aluminum nitride, magnesium-magnesium pair (Mg<sub>Al</sub>–Mg<sub>Al</sub>), charge -1, spin 1/2, about Cs symmetry, nucleus: N with 2 Al at 1.86 Å and 2 Mg at 2.07 to 2.14 Å, with the most spin by hybrid DFT (HSE06) → isotropic ¹⁴N hyperfine coupling a 15.7 MHz, axial ¹⁴N hyperfine coupling b (A∥ = a + 2b) 33.1 MHz, quadrupole coupling eQVzz/h of ¹⁴N 5.79 MHz, field-gradient asymmetry η 0.16, net spin on the atom (in its Voronoi cell) 0.712 electrons, net s spin on the atom (in its PAW sphere) 0.015 electrons
h-BN [P63/mmc], O on N's site next to Si on B's site, at the measured lattice, charge -1, spin 1/2, about C1 symmetry, nucleus: N with 3 B at 1.42 to 1.52 Å, 3.12 Å from the atom with the most spin by PBEsol on HSE06 geometries (remark: this charge is never the stable one) → isotropic ¹⁴N hyperfine coupling a 8.64 MHz, axial ¹⁴N hyperfine coupling b (A∥ = a + 2b) 1.21 MHz, quadrupole coupling eQVzz/h of ¹⁴N -0.57 MHz, net spin on the atom (in its Voronoi cell) 0.028 electrons
sinoite (disilicon dinitride oxide), substitutional bismuth on the silicon site (Bi<sub>Si</sub>), charge 0, spin 1/2, about C1 symmetry, nucleus: N with 2 Si at 1.69 to 1.70 Å and 1 Bi at 2.12 Å, 3.46 Å from the atom with the most spin by DD-PBE0 on HSE06 geometries → isotropic ¹⁴N hyperfine coupling a 23.2 MHz, axial ¹⁴N hyperfine coupling b (A∥ = a + 2b) 3.71 MHz, quadrupole coupling eQVzz/h of ¹⁴N -2.73 MHz, net spin on the atom (in its Voronoi cell) 0.066 electrons
gallium nitride, silicon-lithium pair (Si<sub>Ga</sub>–Li<sub>Ga</sub>), charge 0, spin 1/2, about Cs symmetry, nucleus: N with 3 Ga at 1.94 Å, with the most spin by r2SCAN on HSE06 geometries (remark: in a test radical the isotropic part was over 25% off the all-electron value) → isotropic ¹⁴N hyperfine coupling a 50.2 MHz, axial ¹⁴N hyperfine coupling b (A∥ = a + 2b) 33.8 MHz
β-silicon nitride [P6<sub>3</sub>/m, #176], silicon-hafnium pair (Si<sub>N</sub>–Hf<sub>Si</sub>), charge 0, spin 1/2, on the N site with 3 Si at a mean 1.74 Å, about C1 symmetry, nucleus: N with 4 Si at 1.80 to 2.03 Å, 2.03 Å from the atom with the most spin by hybrid DFT (HSE06) → isotropic ¹⁴N hyperfine coupling a 2.65 MHz, axial ¹⁴N hyperfine coupling b (A∥ = a + 2b) 2.47 MHz, quadrupole coupling eQVzz/h of ¹⁴N -1.26 MHz, field-gradient asymmetry η 0.80, net spin on the atom (in its Voronoi cell) 0.038 electrons, net s spin on the atom (in its PAW sphere) 0.001 electrons
4H-SiC [P63mc], Be on Si's site next to N on C's site, 4H polytype, charge 0, spin 1/2, on the hexagonal site of C and the hexagonal site of Si, about Cs symmetry, nucleus: N with 3 Si at 1.85 Å and 1 Be at 1.89 Å, part of the defect, 3.25 Å from the atom with the most spin by hybrid DFT (HSE06) → isotropic ¹⁴N hyperfine coupling a 0.23 MHz, axial ¹⁴N hyperfine coupling b (A∥ = a + 2b) 0.59 MHz, quadrupole coupling eQVzz/h of ¹⁴N -1.17 MHz, field-gradient asymmetry η 0.08, net spin on the atom (in its Voronoi cell) 0.009 electrons, net p spin on the atom (in its PAW sphere) 0.006 electrons